{"formula": "Ir2 Pd1 Ti3", "sg": "P4/mmm", "case": "neutral Ti-on-Pd antisite defect, 24-atom host supercell", "xc": "r2SCAN", "density of states within about 0.4 eV of the Fermi energy [states/eV per atom]": 1.016}
{"formula": "Cs1 K1 Li1 Sb1", "sg": "P21/m", "xc": "PET-MAD-S 1.6 (machine-learned potential)", "volume per atom [Å³/atom]": 39}
{"formula": "CaCo2Sn2", "sg": "I4/mmm", "case": "(101) surface, 3.9 Å film", "xc": "PBEsol", "density of states within about 0.2 eV of the Fermi energy [states/eV per atom]": 0.941, "spin polarisation near the Fermi level [%]": -39.26, "highest spin moment of any atom [Bohr magnetons]": 0.662}
{"formula": "Ag1 At1(110) surface", "sg": "F-43m", "case": "11.7 Å thick film", "xc": "HISS", "remark": "doubtful: the cells may differ in a second way, such as a distortion that only some of them made, so their differences needn't come from the stated change", "E_vac − E_CBM [eV]": 4.5}
{"formula": "Mg1 O4 Ru1", "case": "(001)-oriented film, approximately 10 Å thick, indexed in the unit cell of the ordered structure", "xc": "HSE06", "remark": "doubtful", "computed smallest direct gap [eV]": 0.480}
{"formula": "ordered Hf0.5Ti0.5Br3", "sg": "P-31m", "case": "neutral H interstitial, 24-atom supercell, referenced to the pure elements", "xc": "r2SCAN+D3(BJ)", "remark": "doubtful: the reference from which the result counts may be unsound", "energy of formation [eV]": 0.5}
{"formula": "D022 VPt3", "sg": "I4/mmm", "case": "As substituting for Pt (site 2 of 2), 1 in 24", "xc": "PBEsol", "density of states within about 0.4 eV of the Fermi energy [states/eV per atom]": 0.897, "spin polarisation near the Fermi level [%]": 23.48, "highest spin moment of any atom [Bohr magnetons]": 0.709}
{"formula": "ordered Ta0.5Nb0.5C", "sg": "R3m", "case": "O dopant on a C site (site 2 of 8), x_O = 12.5%", "xc": "PBEsol", "density of states within about 0.4 eV of the Fermi energy [states/eV per atom]": 0.365}
{"formula": "Cu2 S1 Te2 Zr1", "sg": "P-1", "case": "neutral Zr-on-Cu antisite defect (next to 1 Cu, 2 S, 2 Te and 2 Zr), 24-atom host supercell", "xc": "r2SCAN", "total spin magnetic moment of the cell [Bohr magnetons]": 1, "highest spin moment of any atom [Bohr magnetons]": 0.170}
{"formula": "Co1 Ir1", "sg": "R-3m", "xc": "PBEsol", "density of states within about 0.2 eV of the Fermi energy [states/eV per atom]": 1.138, "mean Fermi speed [10⁵ m/s]": 3.921, "spin polarisation near the Fermi level [%]": -22.86, "highest spin moment of any atom [Bohr magnetons]": 1.637}
{"formula": "TaNb14Sn", "sg": "P4/mmm", "case": "neutral Nb vacancy (site 4 of 5), 32-atom cell, from the pure elements", "xc": "r2SCAN", "energy of formation [eV]": 2.4}
{"formula": "C4 Mo1 Si2 Ti5", "sg": "P3m1", "case": "neutral Si vacancy (next to 6 Ti), 48-atom host supercell", "xc": "r2SCAN+SOC", "density of states within about 0.4 eV of the Fermi energy [states/eV per atom]": 0.365}
{"formula": "Cl5 Fr2 O1 W1", "sg": "I4mm", "xc": "PBEsol", "volume per atom [Å³/atom]": 30}
{"formula": "K2AuBr4", "sg": "P4/mmm", "case": "Rb substituting for K, 1 in 8", "xc": "optPBE-vdW", "remark": "doubtful: it includes the strain energy of another functional's geometry", "energy of substitution [eV]": 0.0}
{"formula": "Cd2 Se2 Te3 Zn3", "sg": "Cm", "xc": "PBEsol", "computed maximum gap around the Fermi energy [eV]": 0.806, "computed E_LUMO − E_HOMO [eV]": 0.806}
{"formula": "F1 O1 Pu1(100) surface", "sg": "P4/nmm", "case": "5.9 Å thick film", "xc": "HSE06", "ionisation energy [eV]": 3.0}
{"formula": "Cu2 Ge1 Sn1 Y2(11-20) surface", "sg": "P3m1", "case": "8.7 Å thick film", "xc": "HSE06", "remark": "doubtful", "density of states within about 0.2 eV of the Fermi energy [states/eV per atom]": 0.229}
{"formula": "Cd1 Hg2 Se1 Te2", "sg": "I-4m2", "case": "vanadium dopant on a Cd site, on 1 of 5 sublattice sites", "xc": "vdW-DF2", "remark": "doubtful: the moment doesn't fit the electron count, so bands are partly filled on this k-mesh", "total spin magnetic moment of the cell [Bohr magnetons]": 2.751, "highest spin moment of any atom [Bohr magnetons]": 2.161}
{"formula": "Al3 Ga1 Li8 Rh4", "sg": "P-43m", "xc": "SCAN+rVV10", "density of states within about 0.4 eV of the Fermi energy [states/eV per atom]": 0.279, "formation energy referenced to the F-43m phases of Li2RhGa and Li2RhAl [meV per atom]": -1.309}
{"formula": "Ba1 Co1 O5 Ta1", "sg": "C2/c", "xc": "r2SCAN", "volume per atom [Å³/atom]": 14}
{"formula": "Ag8 Rh1(001) surface", "sg": "I4/mmm", "case": "8.1 Å thick film", "xc": "vdW-DF-C09", "remark": "doubtful: it includes the strain energy of another functional's geometry", "E_surf [J m-2]": 1.5}
{"formula": "C3 Cr2 Ta4", "sg": "P3m1", "case": "W dopant on a Ta site (site 4 of 4), on 1 of 16 sublattice sites", "xc": "r2SCAN", "length of lattice vector a [Å]": 3.039, "c lattice constant [Å]": 13.96, "mean distance between the dopant and its 3 nearest neighbours [Å]": 2.139, "volumetric strain based on volume per atom [%]": -0.530}
{"formula": "Nb5Se4", "sg": "I4/m", "case": "(110) surface, 20.9 Å film", "xc": "HSE03", "density of states within about 0.2 eV of the Fermi energy [states/eV per atom]": 0.401}
{"formula": "MgP4", "sg": "P-1", "case": "As substituting for P (4-fold site), 1 in 24", "xc": "r2SCAN+rVV10", "remark": "doubtful: it includes the strain energy of another functional's geometry", "energy of substitution [eV]": 0.2}
{"formula": "Ga5 Sr1(10-10) surface", "sg": "P6/mmm", "case": "11.8 Å thick film", "xc": "HSE06", "remark": "doubtful", "density of states within about 0.2 eV of the Fermi energy [states/eV per atom]": 0.428}
{"formula": "Mg3 Pd2 Ru1 Sn3", "sg": "P-62m", "xc": "r2SCAN", "length of lattice vector a [Å]": 7.569, "c lattice constant [Å]": 3.366, "ρ_calc [g cm⁻³]": 7.388, "average nearest-neighbor distance [Å]": 2.777, "minimum distance between any two atoms [Å]": 2.706}
{"formula": "Au1 Cu1 Rh2 Sc4", "sg": "R-3m", "case": "Co dopant on a Cu site, on 1 of 4 sublattice sites", "xc": "HSE06", "density of states within about 0.4 eV of the Fermi energy [states/eV per atom]": 0.463}
{"formula": "As3 P1 S4 Y8", "sg": "R-3m", "case": "neutral As-on-S antisite defect (site 2 of 2), 32-atom supercell, referenced to the pure elements", "xc": "r2SCAN", "energy of formation [eV]": 0.9}
{"formula": "Fe4 Sc1 Si2", "sg": "P42/mnm", "xc": "HISS", "net magnetic moment μ [μB per atom]": 1.5}
{"formula": "Cd2 S4 Se1 Zn3(100) surface", "sg": "Imm2", "case": "5.9 Å thick film", "xc": "r2SCAN+rVV10", "ionisation energy [eV]": 6.0}
{"formula": "Al6 Au1 Pd5", "sg": "P2/m", "case": "In dopant on a Pd site (site 2 of 3), on 1 of 20 sublattice sites", "xc": "r2SCAN+SOC", "remark": "doubtful: it includes the strain energy of another functional's geometry", "energy of substitution [eV]": 2.8}
{"formula": "La3 Sc1 Zn4", "sg": "P4/mmm", "case": "neutral Zn vacancy (5-fold site), 32-atom supercell, referenced to the pure elements", "xc": "optB88-vdW", "remark": "doubtful: it includes the strain energy of another functional's geometry", "energy of formation [eV]": 1.5}